First-principles data

Q: What does DFT (r2SCAN) give for tetragonal V2Ta5 in I4/mmm, tetragonal?
A: The volume per atom is 16.8 A^3/atom.